crystal  space group  method  result
Ba2RuPtP  P4/nmm  r2SCAN+rVV10  mean Bader charge (Ba) 1.19 e; mean Bader charge (Ru) -0.16 e; mean Bader charge (Pt) -1.47 e; mean Bader charge (P) -0.75 e
monoclinic Gd3Am2O10  C2/m  HSE06  computed band gap 0.0 eV
orthorhombic Ca6In5Bi  Cmmm  r2SCAN  absorption of a small sphere in water (400 to 700 nm) 25 μm²/μm³; absorption of a small sphere in water (700 to 1350 nm) 4.8 μm²/μm³
monoclinic Ti5NiSn2  Pm  r2SCAN  mean Bader charge (Ti) 0.72 e; mean Bader charge (Ni) -0.89 e; mean Bader charge (Sn) -1.36 e
TaNbIrPt  Pmmm  r2SCAN  absorption of a small sphere in water (400 to 700 nm) 10 μm²/μm³; absorption of a small sphere in water (700 to 1350 nm) 6.1 μm²/μm³
monoclinic La3NSe3  C2/m  r2SCAN+rVV10  electrons per atom (filled shells, Se 4p) 4.6; band centre from the valence band top (filled shells, Se 4p) -2.04 eV
orthorhombic Rb2F3  Cmc2_1  r2SCAN  electron mass (along b) 4.1 m_e; electron mass (along c) 16 m_e
monoclinic BaBe(AsO4)F  Cc  r2SCAN  distance to the next valence band 0.02 eV